Q: What does DFT-r2SCAN give for BaHBrCl (space group Pm) (-1% biaxial strain in the (001) plane)?
A: The lowest optical phonon at the zone centre (negative if imaginary) is 47.19 cm⁻¹, the mean electronic relative permittivity is 3.007 and the long-wavelength refractive index (mean over directions) is 1.734.

Q: What does DFT-HSE06 give for ordered AlP0.5Sb0.5 (space group Pmn21, no. 31) (same cell size and shape as Ga2PSb)?
A: The computed smallest direct gap is 1.124 eV.

Q: What does HISS+SOC give for SrLiAs (space group P-6m2)?
A: The elastic Debye temperature is 317.4 K.

Task: estimate the DFT-PBEsol result for NaLaHf2O6 (space group R3, no. 146).
Answer: computed smallest direct gap 4.231 eV